1. monoclinic zirconium dioxide (P21/c, monoclinic), C-Sc pair (C_O–Sc_Zr), charge 0, spin 1/2, on the O site with 3 Zr at a mean 2.09 Å, about C1 symmetry, nucleus: Sc with 6 O at 2.07 to 2.26 Å and 1 C at 2.30 Å, part of the defect, 2.3 Å from the atom with the most spin: HSE06 (remark: transition-metal guests' couplings missed their lab check; this charge is never the stable one) principal ⁴⁵Sc hyperfine value (smallest in size) -4.92 MHz, principal ⁴⁵Sc hyperfine value (middle in size) -8.79 MHz, principal ⁴⁵Sc hyperfine value (largest in size) 17.9 MHz, core-polarization part of the isotropic ⁴⁵Sc hyperfine coupling -7.10 MHz